First-principles data

crystal & system & theory & remark & result \\
\hline
interstitial H in amorphous In-Ga-Mg oxide (In:Ga:Mg = 1:1:1) & 154-atom sample no. 2, Fermi level at the conduction band minimum, against ½H2 & HSE06 (relaxed in HSE06) & a learned potential made the glass; not checked against measurements; includes a lasting rearrangement of the glass & lowest formation energy over all sites for a hydroxyl next to two trapped electrons at charge -1 -0.22 eV \\
interstitial H in amorphous In-W oxide (In:W = 14:1) & mean over samples, Fermi level at the conduction band minimum, against ½H2 & HSE06 & a learned potential made the glass; not checked against measurements; single trapped electrons weren't searched, and may be lower in hybrids & E_f at the most stable site (q = +1) -1.47 eV; defect formation energy at the lowest-energy site (q = -1, only the hydride counted for q = -1) 0.93 eV \\
interstitial H in amorphous In-Ga-Zn oxide (In:Ga:Zn = 1:1:4) & 156-atom sample no. 6, Fermi level at the conduction band minimum, against ½H2 & HSE06 (relaxed in HSE06) & a learned potential made the glass; not checked against measurements & lowest formation energy over all sites for a hydroxyl next to two trapped electrons at charge -1 0.35 eV \\
H interstitial in low-density amorphous InGaZnO4 (5.53 g/cm³) & E_F at CBM, ½H2 as reference state, 168-atom structure no. 4 & DD-PBE0 & a learned potential made the glass; not checked against measurements & E_f at the most stable site (q = +1) -0.59 eV \\
H interstitial in an amorphous In-Hf mixed oxide (In:Hf = 5:1 by moles of metal) & E_F at CBM, ½H2 as reference state, 155-atom structure no. 1 & HSE06 (relaxed in HSE06) & a learned potential made the glass; not checked against measurements & E_f at the most stable site (q = +1) -1.10 eV; defect formation energy at the lowest-energy site (q = -1, only the hydride counted for q = -1) 0.96 eV; lowest formation energy over all sites for a hydroxyl next to two trapped electrons at charge -1 0.07 eV \\